We ran LAK on r2SCAN geometries on an H atom (neighbours Zn at 1.71 Å (which has 3 O), In at 1.89 Å (4 O); nearest O at 2.59 and 2.71 Å) at interstitial H (charge -1; as H on metal; nearest metals Zn at 1.7 Å, In at 1.9 Å, Zn at 2.7 Å, In at 2.9 Å and Ga at 3.3 Å) in amorphous InGaZnO4 (remark: such values missed their lab check, which had only other elements; a learned potential made the glass; usually not the lowest form at this charge; includes a lasting rearrangement of the glass) and found that its quadrupole coupling C_Q of ²H is 0.071 MHz and its field-gradient asymmetry η is 0.11.